Calculated properties

r2SCAN gives AgAl$_4$ intermetallic (I4/m, No. 87) a plasma energy of 9.49 eV, a v$_F$,rms of 13.2 ×10⁵ m/s, a product of resistivity and mean free path of 7.63 ×10⁻¹⁶ Ω m², a minimum plasma energy ħω_p of 9.09 eV, a largest intraband plasma frequency of 10.23 eV and a figure of merit ρλ along the optimal transport axis of 6.55 ×10⁻¹⁶ Ω m².
r2SCAN gives YMgPdGa (F-43m) a plasma energy of 5.67 eV, a v$_F$,rms of 6.84 ×10⁵ m/s and a product of resistivity and mean free path of 11.5 ×10⁻¹⁶ Ω m².
r2SCAN gives scandium iridium platinum germanide (Sc$_2$IrPt$_3$Ge$_4$) (P$\bar{4}$m2, No. 115) a plasma energy of 4.12 eV, a v$_F$,rms of 4.62 ×10⁵ m/s, a product of resistivity and mean free path of 14.4 ×10⁻¹⁶ Ω m², a minimum plasma energy ħω_p of 4.01 eV, a largest intraband plasma frequency of 4.34 eV and a figure of merit ρλ along the optimal transport axis of 12.8 ×10⁻¹⁶ Ω m².
r²SCAN+rVV10 gives CeAg₃I₈ (R3̄m, rhombohedral) a plasma energy of 0.88 eV, a v$_F$,rms of 1.23 ×10⁵ m/s, a product of resistivity and mean free path of 90.4 ×10⁻¹⁶ Ω m², a minimum plasma energy ħω_p of 0.78 eV, a largest intraband plasma frequency of 0.92 eV and a figure of merit ρλ along the optimal transport axis of 80.2 ×10⁻¹⁶ Ω m².
r2SCAN gives La$_3$Ni$_4$ intermetallic (Immm, No. 71) a plasma energy of 3.28 eV, a v$_F$,rms of 3.27 ×10⁵ m/s, a product of resistivity and mean free path of 16.1 ×10⁻¹⁶ Ω m², a minimum plasma energy ħω_p of 2.39 eV, a largest intraband plasma frequency of 3.67 eV and a figure of merit ρλ along the optimal transport axis of 12.7 ×10⁻¹⁶ Ω m².
r2SCAN gives TiSn (Pnma) a plasma energy of 1.67 eV, a v$_F$,rms of 2.82 ×10⁵ m/s, a product of resistivity and mean free path of 51.5 ×10⁻¹⁶ Ω m², a minimum plasma energy ħω_p of 1.58 eV, a largest intraband plasma frequency of 1.76 eV and a figure of merit ρλ along the optimal transport axis of 46.7 ×10⁻¹⁶ Ω m².
r2SCAN predicts that CrNi$_6$Ag intermetallic (P4/mmm, No. 123) has a plasma energy of 3.06 eV, a v$_F$,rms of 2.06 ×10⁵ m/s, a product of resistivity and mean free path of 12.7 ×10⁻¹⁶ Ω m², a minimum plasma energy ħω_p of 2.21 eV, a largest intraband plasma frequency of 3.40 eV and a figure of merit ρλ along the optimal transport axis of 10.7 ×10⁻¹⁶ Ω m².
r²SCAN+rVV10 predicts that ordered La$_2$PTe$_{0.5}$S$_{0.5}$ (P2/m, No. 10) has a plasma energy of 3.50 eV, a v$_F$,rms of 5.70 ×10⁵ m/s, a product of resistivity and mean free path of 24.1 ×10⁻¹⁶ Ω m², a minimum plasma energy ħω_p of 3.21 eV, a largest intraband plasma frequency of 3.69 eV and a figure of merit ρλ along the optimal transport axis of 22.1 ×10⁻¹⁶ Ω m².
r²SCAN+rVV10 gives AuIn2Te (Pmn21) a plasma energy of 3.48 eV, a v$_F$,rms of 8.59 ×10⁵ m/s, a product of resistivity and mean free path of 36.6 ×10⁻¹⁶ Ω m², a minimum plasma energy ħω_p of 2.64 eV, a largest intraband plasma frequency of 4.20 eV and a figure of merit ρλ along the optimal transport axis of 26.7 ×10⁻¹⁶ Ω m².
r2SCAN gives SrIrGa$_3$ intermetallic (Cmcm, No. 63) a plasma energy of 3.42 eV, a v$_F$,rms of 4.42 ×10⁵ m/s, a product of resistivity and mean free path of 20.7 ×10⁻¹⁶ Ω m², a minimum plasma energy ħω_p of 3.14 eV, a largest intraband plasma frequency of 3.89 eV and a figure of merit ρλ along the optimal transport axis of 17.5 ×10⁻¹⁶ Ω m².
r²SCAN+U predicts that Mn2AsO6 (P321) has a plasma energy of 0.89 eV, a v$_F$,rms of 2.46 ×10⁵ m/s, a product of resistivity and mean free path of 157 ×10⁻¹⁶ Ω m², a minimum plasma energy ħω_p of 0.74 eV, a largest intraband plasma frequency of 1.13 eV and a figure of merit ρλ along the optimal transport axis of 103 ×10⁻¹⁶ Ω m².
r2SCAN predicts that terbium gold aluminum silicide (Tb$_2$AuAl$_6$Si$_4$) (R$\bar{3}$m, No. 166) has a plasma energy of 4.09 eV, a v$_F$,rms of 7.63 ×10⁵ m/s, a product of resistivity and mean free path of 23.4 ×10⁻¹⁶ Ω m², a minimum plasma energy ħω_p of 1.32 eV, a largest intraband plasma frequency of 4.92 eV and a figure of merit ρλ along the optimal transport axis of 16.2 ×10⁻¹⁶ Ω m².